{"compound": "P42/nmc-phase Hf0.5Zr0.5O2 with 6.25% Al and 6.25% Gd cation substitution, compensated by vacancies on 3.12% of the O sites", "system": "stress-free, one quasi-random Hf14Zr14Al2Gd2O62 cell", "method": "r2SCAN+rVV10", "remark": "the tetragonal cell is distorted, and is tetragonal only on average", "mean Born effective charge of Al [e]": 3.14, "mean Born effective charge of Hf [e]": 5.17, "mean Born effective charge of Zr [e]": 5.31, "mean Born effective charge of Gd [e]": 4.04, "mean Born effective charge of O [e]": -2.60}
{"compound": "tetragonal (P42/nmc) HfO2 with Al on 6.25% of the cation sites and compensating vacancies on 1.56% of the O sites", "system": "clamped to the polar phase's (001) plane at +2% biaxial strain, in its own lowest orientation, one quasi-random Hf30Al2O63 cell", "method": "r2SCAN+rVV10", "remark": "the tetragonal cell is distorted, and is tetragonal only on average", "mean Born effective charge of Al [e]": 3.09, "mean Born effective charge of Hf [e]": 5.14, "mean Born effective charge of O [e]": -2.54}
{"compound": "tetragonal polymorph of ZrO2 (P42/nmc) with 12.5% of its cation sites taken by Al and 12.5% by Ta", "system": "stress-free, one quasi-random Zr24Al4Ta4O64 cell", "method": "r2SCAN+rVV10", "remark": "the tetragonal cell is distorted, and is tetragonal only on average; the cell is held, and may deform if free", "mean Born effective charge of Al [e]": 3.40, "mean Born effective charge of Zr [e]": 5.34, "mean Born effective charge of Ta [e]": 6.26, "mean Born effective charge of O [e]": -2.61}
{"compound": "aluminum and vanadium co-doped HfO2, monoclinic P21/c polymorph, 6.25% and 6.25% of cation sites respectively", "system": "stress-free, one quasi-random Hf28Al2V2O64 cell", "method": "r2SCAN+rVV10", "mean Born effective charge of Al [e]": 3.38, "mean Born effective charge of Hf [e]": 5.18, "mean Born effective charge of V [e]": 5.60, "mean Born effective charge of O [e]": -2.55}